At the HSE06 level, O interstitial near the amorphous Al₂O₃/amorphous In₃GaZn₂O₈ interface (a-Al₂O₃, 2.9 Å from interface 2, neighbours 2 Al + 1 In at q = +2, 2 Al + 1 Zn at q = -2) (remark: one site in one model; the defect moves or rebonds away from this site; this method missed its lab check) shows a +1/0 trap level above the valence band edge of amorphous In₃GaZn₂O₈ of 0.92 eV, a CTL (+1/0) depth below the a-In₃GaZn₂O₈ CBM of 1.35 eV, a +1/0 trap level above the valence band edge of amorphous Al₂O₃ of 1.39 eV and a CTL (+1/0) depth below the a-Al₂O₃ CBM of 4.05 eV.